First-principles data

Formula  Space group  System  Method  Remark  Result
Cu$_{2}$CdSiS$_{4}$  I-42m  bismuth at the cadmium position, site fraction 1/5  PBEsol  -  theoretical gap between filled and empty levels 0.278 eV
alpha-PbO2-type SnO$_{2}$  -  copper at the tin position, site fraction 1/16  HLE16  -  theoretical gap between filled and empty levels 0.000 eV
RuAl2  Fddd  Ti substituting for Ru, 1 in 8  HSE06  doubtful: the moment doesn't fit the electron count, so bands are partly filled on this k-mesh  theoretical gap between filled and empty levels 0.000 eV; net spin moment of the cell 3.25 μB; largest spin moment on one atom 1.367 μB
Pb7S4Se3  C2/m  As substituting for Se (site 2 of 2), 1 in 9  HSE06  -  theoretical gap between filled and empty levels 0.000 eV
YWB4  Pbam  -  LDA  -  theoretical gap between filled and empty levels 0.196 eV
Zn$_{8}$AuP$_{15}$  P1  -  optB88-vdW  -  theoretical gap between filled and empty levels 0.000 eV
n = 2 Ruddlesden–Popper Sr$_{3}$Ti$_{2}$O$_{7}$  -  iridium at the strontium position (9-fold site), site fraction 1/12  PBEsol  -  theoretical gap between filled and empty levels 0.547 eV
C15 PuAl$_{2}$  -  neutral aluminum-on-plutonium antisite, 24-atom host supercell  r2SCAN  doubtful: the moment doesn't fit the electron count, so bands are partly filled on this k-mesh  theoretical gap between filled and empty levels 0.000 eV